First-principles data

Crystal & Symmetry & Case & Functional & Remark & Result \\
\hline
CuTiN$_{2}$ & Pnma & - & PBEsol & - & density of states within about 0.4 eV of the Fermi energy 0.275 states/eV per atom \\
BeHg$_{3}$SeTe$_{3}$ & Amm2 & at 3 GPa & PBEsol & - & optical reflectance for 589 nm light 38.41 %; refractive index n (λ = 589 nm) 3.610; 589 nm extinction coefficient 1.480; refractive index n (λ = 193 nm) 1.520; 193 nm extinction coefficient 2.265 \\
Fe$_{5}$Ga$_{2}$Al & I4/mmm & spins ferromagnetic & r2SCAN & doubtful: it relaxed to a cell whose proportions differ from the given one's by over 8% & atomic volume 12.8 A^3/atom \\
Zr3Pd4Sb2As2 & I-42m & on the lattice of Zr3Ni4Sb2As2 & AM05 & - & density of states within about 0.4 eV of the Fermi energy 0.371 states/eV per atom \\
Sr$_{2}$CN$_{2}$Cl$_{2}$ & P$\bar{3}$m1 & - & PBEsol & without LO-TO splitting & maximum zone-center phonon frequency (no LO-TO splitting) 2104 1/cm \\
1T-NiTe2 & P-3m1 & - & RPA@r2SCAN & - & E − E(R$\bar{3}$m) -65.48 meV per atom \\
InAlPAs & Pmm2 & - & PBEsol & - & atomic volume 24.1 A^3/atom \\
Zr$_{2}$STe$_{3}$ & Pm & - & HSE06 & doubtful: it includes the strain energy of another functional's geometry & formation energy from the elements -1.22 eV per atom \\
TiCoGe & P$\bar{6}$2m & at 5 GPa & PBEsol+DMFT & - & max. long-lived d moment (PM state) 0.270 Bohr magnetons; largest instantaneous d-shell magnetic moment 1.612 Bohr magnetons; quasiparticle mass enhancement factor m*/m$_{b}$ 1.395 \\
Pb2MnZnO2SeS & P3m1 & - & MACE-MPA-0 (machine-learned potential) & - & Voigt–Reuss–Hill shear modulus 9.84 GPa; Young's modulus (Voigt–Reuss–Hill average) 27.31 GPa; elastic modulus C$_{11}$ 59.14 GPa; elastic modulus C$_{12}$ 27.86 GPa; elastic modulus C$_{13}$ 33.55 GPa; elastic modulus C$_{33}$ 54.51 GPa \\
Al$_{6}$Si$_{5}$ & R$\bar{3}$c & +1% uniaxial strain along [0001] & HSE06 & - & atomic volume 19.2 A^3/atom \\
MnFe2Ni2Ir7 & Cmm2 & - & PET-OMat-S (machine-learned potential) & - & formation energy from the elements -0.05 eV per atom \\